Computed values

compound & space group & method & remark & highest optical phonon frequency at Γ [1/cm] \\
\hline
IrPtNi$_{2}$Si$_{2}$ & P4mm & SevenNet-l3i5 (machine-learned potential) & without LO-TO splitting & 453 \\